1. an isolated pair of neutral Ga and Pt atoms, lowest electronic state found, relative to the separate atoms: scalar-relativistic PBE0 (remark: not checked against measurements) interatomic potential at 0.35 Å 8363.6 eV, interatomic potential at 0.4 Å 5705.1 eV, interatomic potential at 0.45 Å 4022.9 eV, interatomic potential at 0.5 Å 2888.6 eV, interatomic potential at 0.6 Å 1512.1 eV, interatomic potential at 0.7 Å 832.9 eV